DFT results

Task: estimate the transition-state theory on ωB97M-V//r2SCAN+rVV10 result for the reaction [C5H7O2]* + Mo(cht)(CO)3 → [C5H7O2]Mo(cht)(CO)2* + CO (Mo(cht)(CO)3 = tricarbonyl(cycloheptatriene)molybdenum) at a full inhibitor layer of acetylacetone (enol) (bound by Hacac + OH* → C5H7O2* + H2O; 3.6 per nm²) on amorphous Al2O3 with 7.2 OH/nm² (1.11 nm² slab cell, gas phase at 10 Pa) (remark: not checked against measurements; an unconfirmed saddle; one patch of a glass that a learned potential made; the separated products may be too high; the slab has a lower form; with estimated vibrations).
Answer: log10(net TOF / s⁻¹) at 150 °C, without competing reactions -13.3, log10(net TOF / s⁻¹) at 250 °C, without competing reactions -11.1 and log10(net TOF / s⁻¹) at 350 °C, without competing reactions -9.7